[r2SCAN meta-GGA] Gd2Re2Be15 in R-3m: highest magnetic moment on any atom = 7.16 μ_B, saturation magnetic polarisation Js = 0.00 T, spin polarization ratio at the Fermi energy (absolute value) = 0.0 %, energy gain of the FM state over the most stable alternative spin configuration = -12 meV per magnetic atom
[r2SCAN meta-GGA] K3Ag3P2 in R-3m: total magnetic moment per atom = 0.00 μB per atom